First-principles data

compound	symmetry	system	functional	remark	result
rock-salt YAs	Fm-3m	-	DFT-PBEsol	-	N(E) within ~0.2 eV of EF 0.114 states/eV per atom
SnVS4	P-3m1	-	DFT (LDA)	doubtful	N(E) within ~0.2 eV of EF 0.338 states/eV per atom; spin polarization near EF 66.64 %
NiPtIrRu	Pmmm	-	revPBE	-	N(E) within ~0.2 eV of EF 1.598 states/eV per atom; average Fermi velocity 2.966 10⁵ m/s
Pt6PbSb	P4/mmm	-0.75% uniaxial strain along [110]	DFT-PBEsol	doubtful	N(E) within ~0.2 eV of EF 0.583 states/eV per atom